Calculated properties

r2SCAN+rVV10 predicts that Ta(110) on TaN(10−10) (tungsten carbide structure) (remark: this method failed its lab check) has a reversible work per unit area to separate the interface into two free surfaces of 4.08 J m-2, a work of adhesion (lesser of the work of separation and twice the metal surface energy) of 4.08 J m-2 and an equilibrium contact angle of 65 deg.

r2SCAN+rVV10 predicts that CuAu(101) on ZrO2(001) (baddeleyite structure) (remark: this method failed a lab check: a work of adhesion's change between two substrates) has a reversible work per unit area to separate the interface into two free surfaces of 1.07 J m-2, a work of adhesion (lesser of the work of separation and twice the metal surface energy) of 1.07 J m-2 and an equilibrium contact angle of 104 deg.

r2SCAN+rVV10 predicts that fcc Co(111) with a β′-TaRu(110) overlayer has a work per unit area to separate the interface into two free surfaces of 4.91 J m-2, a shortest nearest-neighbour distance across the interface of 2.44 Å and a contact potential difference of -0.45 eV.

r2SCAN+rVV10 gives rhombohedral CuRhO2(01-12) with a B2 TbMg(100) overlayer (remark: this method failed a lab check: work of separation) a work per unit area to separate the interface into two free surfaces of 3.87 J m-2.

r2SCAN+rVV10 gives trigonal CuScS2(11-20) with a rhombohedral LiCoO2(10-14) overlayer a work per unit area to separate the interface into two free surfaces of 0.95 J m-2, a shortest nearest-neighbour distance across the interface of 2.06 Å and an interface dipole (ID) of -0.91 eV.

r2SCAN+rVV10 gives P63/mmc RhTe(10-10) on Fm-3m Ir(110) a work per unit area to separate the interface into two free surfaces of 2.81 J m-2, a shortest nearest-neighbour distance across the interface of 2.79 Å and a contact potential difference of -0.30 eV.

r2SCAN+rVV10 gives Cu(001) on W2C(111) (ζ-Fe2N structure) a reversible work per unit area to separate the interface into two free surfaces of 3.35 J m-2, a work of adhesion (lesser of the work of separation and twice the metal surface energy) of 3.35 J m-2, an equilibrium contact angle of 49 deg and an interfacial distance of 1.56 Å.

r2SCAN+rVV10 gives P63mc BeO(11-20) on P-3m1 SrMg2Bi2(10-11) a work per unit area to separate the interface into two free surfaces of 0.34 J m-2, a shortest nearest-neighbour distance across the interface of 2.25 Å and an interface dipole (ID) of -0.61 eV.

r2SCAN+rVV10 predicts that orthorhombic FeP2(101) with a PbFCl-type LaSF(001) overlayer has a work per unit area to separate the interface into two free surfaces of 1.13 J m-2, a shortest nearest-neighbour distance across the interface of 2.38 Å and an interface dipole (ID) of -0.32 eV.

r2SCAN+rVV10 gives trirutile MgSb2O6(001) with a fluorite-type NiSi2(111) overlayer (remark: this method failed a lab check: work of separation) a work per unit area to separate the interface into two free surfaces of 3.33 J m-2.

r2SCAN+rVV10 predicts that trigonal PtS2(0001) with a MAX-phase Zr2InN(0001) overlayer (remark: this method failed a lab check: work of separation) has a work per unit area to separate the interface into two free surfaces of 3.35 J m-2.

r2SCAN+rVV10 predicts that tetragonal InGaAs2(112) [zincblende (110)] with a cubic Ge(110) overlayer, fit 3 has a reversible work per unit area to separate the interface into two free surfaces of 1.87 J m-2, a smallest atom-to-atom distance between the two slabs of 2.46 Å and an interfacial dipole step Δ_dip of 0.17 eV.

r2SCAN+rVV10 predicts that a Re(0001) coating on N-terminated Ta2N(11−21) has a reversible work per unit area to separate the interface into two free surfaces of 3.61 J m-2, a work of adhesion (lesser of the work of separation and twice the metal surface energy) of 3.61 J m-2, an equilibrium contact angle of 83 deg and an interfacial distance of 1.39 Å.

r2SCAN+rVV10 predicts that cubic GeTe(100) with a monoclinic As2Se3(010) overlayer has a work per unit area to separate the interface into two free surfaces of 0.36 J m-2, a shortest nearest-neighbour distance across the interface of 3.18 Å and an interface dipole (ID) of 0.10 eV.

r2SCAN+rVV10 gives Fd-3m NdMg2(111) on C2/m As2Te3(100) (remark: this method failed a lab check: work of separation) a work per unit area to separate the interface into two free surfaces of 1.61 J m-2.

r2SCAN+rVV10 gives β-Mg2Si(111) with a rhombohedral Ga2O3(0001) overlayer a work per unit area to separate the interface into two free surfaces of 1.76 J m-2, a shortest nearest-neighbour distance across the interface of 1.98 Å and an interface dipole (ID) of 0.70 eV.